First-principles data

(10-11) NiRh4 surface in No. 166, 9.2 Å slab | GGA-PBEsol | average nearest-neighbor distance: 2.537 Å | z_max − z_min of the slab's atomic positions: 8.292 Å | minimum interatomic distance: 2.481 Å
(110) PtSrBa surface in No. 216, 15.8 Å slab | r²SCAN | average nearest-neighbor distance: 3.152 Å | z_max − z_min of the slab's atomic positions: 13.67 Å | minimum interatomic distance: 3.012 Å
(010) Zn3Hg2Se3Te2 surface in No. 8, 8.5 Å slab | HSE | average nearest-neighbor distance: 2.506 Å | z_max − z_min of the slab's atomic positions: 7.249 Å | minimum interatomic distance: 2.406 Å
(100) Ag2AuSiSe4 surface in No. 121, 5.8 Å slab | r²SCAN | average nearest-neighbor distance: 2.357 Å | z_max − z_min of the slab's atomic positions: 6.057 Å | minimum interatomic distance: 2.236 Å
Ni5SiSe2 in I4/mmm, sheet, 2 layers | r²SCAN+D3(BJ) | average nearest-neighbor distance: 2.345 Å | geometric thickness (center to center of the outermost atoms): 15.20 Å | mean interlayer spacing ⟨d⟩: 8.845 Å
(010) M-gadolinium orthotantalate surface, 11.0 Å slab | GGA-PBEsol | average nearest-neighbor distance: 1.938 Å | z_max − z_min of the slab's atomic positions: 10.20 Å | minimum interatomic distance: 1.842 Å
ScIrAl2, (001) film, about 14 Å thick (on the ordered crystal's own axes), with Si for the outermost Al | GGA-PBEsol | average nearest-neighbor distance: 2.501 Å | geometric thickness (center to center of the outermost atoms): 12.70 Å | substituent–host NN distance in the slab: 2.323 Å
(001) Ga12Mg surface in No. 204, 7.7 Å slab | GGA-PBEsol | average nearest-neighbor distance: 2.639 Å | z_max − z_min of the slab's atomic positions: 6.006 Å | minimum interatomic distance: 2.530 Å
Ag6CaSr2, slab model of the (10-10) surface, ~7 Å slab cut parallel to {11-20} of the hexagonal parent structure, with Au occupying the outermost Ag sites | GGA-PBEsol | average nearest-neighbor distance: 2.855 Å | geometric thickness (center to center of the outermost atoms): 4.530 Å | substituent–host NN distance in the slab: 2.662 Å
silver iron oxide, slab model of the (001) surface, thickness: approx. 10 Å, indexing: ordered cell, substitution: Na for outermost Ag | GGA-PBEsol | average nearest-neighbor distance: 1.945 Å | geometric thickness (center to center of the outermost atoms): 8.081 Å | substituent–host NN distance in the slab: 2.240 Å
(11-20) potassium hexafluorophosphate surface in No. 148, 11.0 Å slab | r²SCAN | average nearest-neighbor distance: 1.764 Å | z_max − z_min of the slab's atomic positions: 9.661 Å | minimum interatomic distance: 1.601 Å
(100) Rh3W surface in No. 59, 10.8 Å slab | r²SCAN | average nearest-neighbor distance: 2.598 Å | z_max − z_min of the slab's atomic positions: 8.708 Å | minimum interatomic distance: 2.520 Å